First-principles data

Task: estimate the r2SCAN meta-GGA result for an In atom (bonded to 5 O; 3.66 Å from the defect) at an O vacancy (charge 0; the missing O was bonded to 3 In and 1 Zn; nearest metals In at 1.6 Å, In at 2.1 Å, In at 2.4 Å, Zn at 2.7 Å and In at 3.7 Å) in amorphous In-Zn-O with In:Zn = 2:1 (remark: such values missed their lab check, which had only other elements; a learned potential made the glass; it may ionize in a larger cell).
Answer: quadrupole coupling C_Q of ¹¹⁵In 198 MHz and field-gradient asymmetry η 0.50

Q: What does LAK on r2SCAN geometries give for an In atom (bonded to 5 O; to 6 O without the defect; 2.29 Å from the defect) at an O vacancy holding two H (charge 0; as two H on metals; the missing O was bonded to 3 In; nearest metals In at 2.2 Å, In at 2.3 Å, In at 2.4 Å, In at 3.2 Å and In at 3.2 Å) in amorphous In2O3 (a-In2O3) (remark: such values missed their lab check, which had only other elements; a learned potential made the glass)?
A: The quadrupole coupling C_Q of ¹¹⁵In is 267 MHz.

Q: What does r2SCAN with semicore states give for an In atom (bonded to 6 O at 2.10 to 2.51 Å) in amorphous In-Zn oxide (In:Zn = 1:3) (defect-free, quenched sample 6) (remark: such values missed their lab check, which had only other elements; a learned potential made the glass)?
A: The quadrupole coupling C_Q of ¹¹⁵In is 247 MHz.

Task: estimate the HSE06 on r2SCAN geometries result for an In atom (bonded to 5 O; 3.80 Å from the defect) at an O vacancy holding one H (charge -1; as H on metal; the missing O was bonded to 4 In; nearest metals In at 2.0 Å, In at 2.4 Å, Zn at 2.6 Å, In at 2.8 Å and In at 2.8 Å) in amorphous indium gallium zinc oxide with an atomic ratio of In:Ga:Zn = 10:1:1 (remark: such values missed their lab check, which had only other elements; a learned potential made the glass; it may ionize in a larger cell; metals trap two of the electrons, and in HSE06 such forms are almost never as stable as charge +1; includes a lasting rearrangement of the glass).
Answer: quadrupole coupling C_Q of ¹¹⁵In 204 MHz

Q: What does LAK on r2SCAN geometries give for an In atom (bonded to 5 O; 3.71 Å from the defect) at interstitial H (charge -1; as a hydroxyl; nearest metals In at 2.8 Å, In at 2.9 Å, Ga at 2.9 Å, In at 3.0 Å and In at 3.1 Å) in amorphous In-Ga-O with In:Ga = 2:1 (remark: such values missed their lab check, which had only other elements; a learned potential made the glass; metals trap two of the electrons, and in HSE06 such forms are almost never as stable as charge +1; includes a lasting rearrangement of the glass)?
A: The quadrupole coupling C_Q of ¹¹⁵In is 185 MHz.

Task: estimate the r2SCAN with semicore states result for an In atom (bonded to 5 O at 2.08 to 2.27 Å) in amorphous In-Ga-Zn oxide (In:Ga:Zn = 3:1:1) (defect-free, quenched sample 5) (remark: such values missed their lab check, which had only other elements; a learned potential made the glass).
Answer: quadrupole coupling C_Q of ¹¹⁵In -206 MHz

Q: What does r2SCAN meta-GGA give for an In atom (bonded to 5 O; to 6 O without the defect; 3.61 Å from the defect) at interstitial H (charge -1; as a hydroxyl; nearest metals In at 2.6 Å, In at 2.7 Å, In at 2.7 Å, In at 3.0 Å and In at 3.1 Å) in amorphous In-Zn-O with In:Zn = 5:1 (remark: such values missed their lab check, which had only other elements; a learned potential made the glass; it may ionize in a larger cell; metals trap two of the electrons, and in HSE06 such forms are almost never as stable as charge +1; includes a lasting rearrangement of the glass)?
A: The quadrupole coupling C_Q of ¹¹⁵In is -257 MHz and the field-gradient asymmetry η is 0.41.

Q: What does r2SCAN meta-GGA give for an In atom (bonded to 5 O; to 6 O without the defect; 1.99 Å from the defect) at an O vacancy (charge 0; the missing O was bonded to 3 In and 1 Ga; nearest metals Ga at 1.8 Å, In at 2.0 Å, In at 2.0 Å, In at 2.8 Å and In at 3.6 Å) in amorphous In-Ga-O with In:Ga = 1:2 (remark: such values missed their lab check, which had only other elements; a learned potential made the glass)?
A: The quadrupole coupling C_Q of ¹¹⁵In is 290 MHz and the field-gradient asymmetry η is 0.50.